{"compound": "gas-phase dissociation SH(OMe)⁻ → S(OMe) + H⁻", "method": "ωB97M-V//ωB97X-D3(BJ)", "remark": "not checked against measurements", "energy of dissociation at 0 K [eV]": 2.69}
{"compound": "SiCl3OC(CH3)(CHC(CH3)(O))(a) fragmentation to SiCl2OC(CH3)(CHC(CH3)(O))(a) + Cl(a) on (110)-oriented CsCl-type RuSi with Ru and Si in the terminating layer", "method": "rev-vdW-DF2", "silicon-chlorine distance in the activated complex (bond being broken) [Å]": 2.22, "rigid-slab imaginary frequency at the first-order saddle point, given as a positive number [cm-1]": 50, "Q_ads^TS (Bader, net) [e]": -1.18, "ZPVE correction to the forward barrier height [eV]": -0.03}